Calculated properties

| crystal | symmetry | system | theory | remark | result |
|---|---|---|---|---|---|
| Zn$_4$SeS$_3$ | P-43m | magnesium at an interstitial site, ordered phase of the alloy | r²SCAN with HSE06 band edges | a lower state may be missing; the guest may have taken a host atom's site | zero-phonon line for hole capture in charge state 0 2.37 eV; Franck–Condon shift for hole capture at charge 0 0.45 eV; average phonon energy for hole capture in charge state 0 31 meV; S (Huang–Rhys, lower bound) for h⁺ capture at q = 0 14.5; classical barrier height E$_b$ for nonradiative h⁺ capture at q = 0 2.05 eV; PL band width W(300 K) for hole capture by the 0 state 0.38 eV |
| Ga7AlAs8 | F-43m | Ru on Ga's site, an ordered alloy, on the 4a site with 4 As neighbours at a mean 2.46 Å | r²SCAN with HSE06 band edges | - | zero-phonon energy for electron capture at a centre of charge +1 0.75 eV |
| rhombohedral perovskite lanthanum aluminum oxide | - | ruthenium at an interstitial site | hybrid DFT (HSE06) | a lower state may be missing; this method missed its lab check on levels | zero-phonon line for hole capture in charge state 0 2.95 eV; Franck–Condon shift for hole capture at charge 0 0.93 eV; average phonon energy for hole capture in charge state 0 74 meV; S (Huang–Rhys, lower bound) for h⁺ capture at q = 0 12.5; classical barrier height E$_b$ for nonradiative h⁺ capture at q = 0 1.11 eV; emission peak energy for radiative hole capture in charge state 0 2.03 eV |
| Ge$_4$Se$_3$S | P-1 | rhenium on the germanium site, ordered alloy, host site 2i (neighbors: 1 × S, 2 × Se, ⟨d⟩ = 2.53 Å) | hybrid DFT (HSE06) | - | zero-phonon energy for electron capture at a centre of charge 0 0.82 eV; lattice reorganization energy λ (e⁻ capture, initial q = 0) 0.22 eV; average vibrational quantum for electron capture by a centre of charge 0 23 meV; lower limit of the Huang-Rhys parameter for electron capture at q = 0 9.5; classical activation energy for non-radiative electron capture by a centre of charge 0 0.42 eV; PL band maximum ħω_max for radiative capture of a CBM electron in charge state 0 0.60 eV |
| MgZn$_7$Se$_8$ | F-43m | barium on the zinc site, ordered compound, not a random alloy, Wyckoff site 4b, 4 × Se at d$_{avg}$ = 2.47 Å | DD-RSH-CAM | - | zero-phonon energy for electron capture at a centre of charge +1 2.80 eV; lattice reorganization energy λ (e⁻ capture, initial q = +1) 0.36 eV; average vibrational quantum for electron capture by a centre of charge +1 16 meV; lower limit of the Huang-Rhys parameter for electron capture at q = +1 22.1; classical activation energy for non-radiative electron capture by a centre of charge +1 4.09 eV; PL band maximum ħω_max for radiative capture of a CBM electron in charge state +1 2.44 eV |
| galena (lead sulphide) | Fm-3m | ruthenium on the lead site | r²SCAN+rVV10 with HSE06 band edges | this method missed its lab check on levels | zero-phonon line for hole capture in charge state 0 0.58 eV; Franck–Condon shift for hole capture at charge 0 0.17 eV; PL band width W(300 K) for hole capture by the 0 state 0.22 eV |
| rock-salt PbSe | Fm-3m | interstitial Ru | hybrid DFT (HSE06) | a lower state may be missing; a charge may not be stable; this method missed its lab check on levels | zero-phonon energy for electron capture at a centre of charge +2 0.53 eV; lattice reorganization energy λ (e⁻ capture, initial q = +2) 0.40 eV; average vibrational quantum for electron capture by a centre of charge +2 15 meV; lower limit of the Huang-Rhys parameter for electron capture at q = +2 27.8; classical activation energy for non-radiative electron capture by a centre of charge +2 0.01 eV |
| luzonite-type Ga$_3$AlAs$_4$ | - | niobium on the aluminum site, ordered phase of the alloy | DD-RSH-CAM | - | zero-phonon energy for electron capture at a centre of charge +1 1.51 eV; lattice reorganization energy λ (e⁻ capture, initial q = +1) 0.12 eV; average vibrational quantum for electron capture by a centre of charge +1 27 meV; lower limit of the Huang-Rhys parameter for electron capture at q = +1 4.4; classical activation energy for non-radiative electron capture by a centre of charge +1 3.96 eV; PL band maximum ħω_max for radiative capture of a CBM electron in charge state +1 1.38 eV |
| MgZn3Se4 | P-43m | interstitial O, an ordered alloy | DD-RSH-CAM | a lower state may be missing; this method missed its lab check on levels | zero-phonon energy for electron capture at a centre of charge +1 2.91 eV; lattice reorganization energy λ (e⁻ capture, initial q = +1) 0.66 eV; average vibrational quantum for electron capture by a centre of charge +1 48 meV; classical activation energy for non-radiative electron capture by a centre of charge +1 1.90 eV; PL band maximum ħω_max for radiative capture of a CBM electron in charge state +1 2.24 eV; FWHM at 300 K of the luminescence from electron capture by a centre of charge +1 0.49 eV |
| GaAlSb$_2$ | P-4m2 | titanium on the gallium site, ordered phase of the alloy | DD-RSH-CAM | this method missed its lab check on levels | zero-phonon line for hole capture in charge state -1 0.59 eV; Franck–Condon shift for hole capture at charge -1 0.09 eV; emission peak energy for radiative hole capture in charge state -1 0.51 eV; PL band width W(300 K) for hole capture by the -1 state 0.16 eV |
| Al$_4$Sb$_3$As | P-43m | iridium on the aluminum site, ordered phase of the alloy | DD-RSH-CAM | a lower state may be missing | zero-phonon energy for electron capture at a centre of charge +1 1.08 eV; lattice reorganization energy λ (e⁻ capture, initial q = +1) 0.13 eV; average vibrational quantum for electron capture by a centre of charge +1 25 meV; lower limit of the Huang-Rhys parameter for electron capture at q = +1 5.2; classical activation energy for non-radiative electron capture by a centre of charge +1 1.77 eV; PL band maximum ħω_max for radiative capture of a CBM electron in charge state +1 0.95 eV |
| inverse spinel zinc orthostannate | P4$_1$22 | rhenium on the zinc site, site 4a, first coordination shell 6 × O, average site–O distance 2.13 Å | r²SCAN with HSE06 band edges | an unsure finite-size correction | zero-phonon energy for electron capture at a centre of charge +3 2.16 eV; lattice reorganization energy λ (e⁻ capture, initial q = +3) 0.90 eV; average vibrational quantum for electron capture by a centre of charge +3 71 meV; lower limit of the Huang-Rhys parameter for electron capture at q = +3 12.7; classical activation energy for non-radiative electron capture by a centre of charge +3 0.45 eV; FWHM at 300 K of the luminescence from electron capture by a centre of charge +3 0.63 eV |
| Ga$_3$AlP$_4$ | P-43m | platinum on the gallium site, ordered phase of the alloy | hybrid DFT (HSE06) | - | zero-phonon energy for electron capture at a centre of charge 0 1.15 eV; lattice reorganization energy λ (e⁻ capture, initial q = 0) 0.21 eV; average vibrational quantum for electron capture by a centre of charge 0 33 meV; lower limit of the Huang-Rhys parameter for electron capture at q = 0 6.3; classical activation energy for non-radiative electron capture by a centre of charge 0 1.04 eV; PL band maximum ħω_max for radiative capture of a CBM electron in charge state 0 0.94 eV |
| Ge$_4$SeS$_3$ | P-1 | ruthenium on the germanium site, chemically ordered alloy, 2i site, 3 S neighbors, mean bond length 2.44 Å | r²SCAN+rVV10 with HSE06 band edges | a charge may not be stable | zero-phonon line for hole capture in charge state -1 1.01 eV; Franck–Condon shift for hole capture at charge -1 0.40 eV; average phonon energy for hole capture in charge state -1 20 meV; S (Huang–Rhys, lower bound) for h⁺ capture at q = -1 20.0; classical barrier height E$_b$ for nonradiative h⁺ capture at q = -1 0.23 eV; PL band width W(300 K) for hole capture by the -1 state 0.35 eV |
| cubic SrTiO3 | Pm-3m | interstitial Cr | r²SCAN with HSE06 band edges | a lower state may be missing | zero-phonon energy for electron capture at a centre of charge +4 1.72 eV; lattice reorganization energy λ (e⁻ capture, initial q = +4) 1.12 eV; average vibrational quantum for electron capture by a centre of charge +4 74 meV; lower limit of the Huang-Rhys parameter for electron capture at q = +4 15.1; classical activation energy for non-radiative electron capture by a centre of charge +4 0.08 eV |
| GaAl$_3$P$_4$ | P-43m | tungsten on the gallium site, ordered phase of the alloy | hybrid DFT (HSE06) | - | zero-phonon line for hole capture in charge state 0 1.54 eV; Franck–Condon shift for hole capture at charge 0 0.12 eV; emission peak energy for radiative hole capture in charge state 0 1.43 eV; PL band width W(300 K) for hole capture by the 0 state 0.18 eV |
| tetragonal perovskite barium titanium oxide | - | vanadium on the titanium site | hybrid DFT (HSE06) | the perfect host is probably unstable at 0 K; this method missed its lab check on levels | zero-phonon line for hole capture in charge state 0 1.98 eV; Franck–Condon shift for hole capture at charge 0 1.35 eV; average phonon energy for hole capture in charge state 0 64 meV; S (Huang–Rhys, lower bound) for h⁺ capture at q = 0 21.0; classical barrier height E$_b$ for nonradiative h⁺ capture at q = 0 0.08 eV |
| α-germanium monoselenide | Pnma | niobium on the germanium site | DD-RSH-CAM | - | zero-phonon energy for electron capture at a centre of charge +1 0.85 eV; lattice reorganization energy λ (e⁻ capture, initial q = +1) 0.56 eV; average vibrational quantum for electron capture by a centre of charge +1 10 meV; lower limit of the Huang-Rhys parameter for electron capture at q = +1 54.1; classical activation energy for non-radiative electron capture by a centre of charge +1 0.04 eV |
| Mg$_3$CdTe$_4$ | P-43m | tin on the cadmium site, ordered phase of the alloy | hybrid DFT (HSE06) | - | zero-phonon energy for electron capture at a centre of charge +1 1.51 eV; lattice reorganization energy λ (e⁻ capture, initial q = +1) 0.40 eV; average vibrational quantum for electron capture by a centre of charge +1 21 meV; lower limit of the Huang-Rhys parameter for electron capture at q = +1 19.0; classical activation energy for non-radiative electron capture by a centre of charge +1 0.77 eV; PL band maximum ħω_max for radiative capture of a CBM electron in charge state +1 1.11 eV |
| α-molybdic oxide | Pnma | argon at an interstitial site | r²SCAN+rVV10 with HSE06 band edges | a lower state may be missing; the carriers may be the host's own | zero-phonon line for hole capture in charge state +1 1.86 eV |
| silicon carbodiimide nitride | Aea2 | copper on the silicon site | DD-RSH-CAM | this method missed its lab check on levels | zero-phonon energy for electron capture at a centre of charge -1 4.75 eV; lattice reorganization energy λ (e⁻ capture, initial q = -1) 1.14 eV; average vibrational quantum for electron capture by a centre of charge -1 102 meV; classical activation energy for non-radiative electron capture by a centre of charge -1 2.85 eV; PL band maximum ħω_max for radiative capture of a CBM electron in charge state -1 3.61 eV; FWHM at 300 K of the luminescence from electron capture by a centre of charge -1 0.82 eV |
| bixbyite dysprosium(III) oxide | - | rhodium on the dysprosium site, site 8a, first coordination shell 6 × O, average site–O distance 2.28 Å | r²SCAN with HSE06 band edges | - | zero-phonon energy for electron capture at a centre of charge +1 3.48 eV; lattice reorganization energy λ (e⁻ capture, initial q = +1) 0.76 eV; average vibrational quantum for electron capture by a centre of charge +1 66 meV; lower limit of the Huang-Rhys parameter for electron capture at q = +1 11.5; classical activation energy for non-radiative electron capture by a centre of charge +1 2.45 eV; FWHM at 300 K of the luminescence from electron capture by a centre of charge +1 0.57 eV |
| hafnium orthosilicate | I4$_1$/amd | erbium on the silicon site | DD-RSH-CAM | this method missed its lab check on levels | zero-phonon energy for electron capture at a centre of charge 0 6.25 eV; lattice reorganization energy λ (e⁻ capture, initial q = 0) 1.84 eV; average vibrational quantum for electron capture by a centre of charge 0 86 meV; classical activation energy for non-radiative electron capture by a centre of charge 0 2.65 eV; PL band maximum ħω_max for radiative capture of a CBM electron in charge state 0 4.41 eV; FWHM at 300 K of the luminescence from electron capture by a centre of charge 0 0.97 eV |
| magnesium aluminum oxide spinel | - | scandium on the magnesium site | hybrid DFT (HSE06) | this method missed its lab check on levels | zero-phonon line for hole capture in charge state 0 6.81 eV; Franck–Condon shift for hole capture at charge 0 1.26 eV; average phonon energy for hole capture in charge state 0 89 meV; S (Huang–Rhys, lower bound) for h⁺ capture at q = 0 14.1; classical barrier height E$_b$ for nonradiative h⁺ capture at q = 0 6.14 eV; emission peak energy for radiative hole capture in charge state 0 5.56 eV |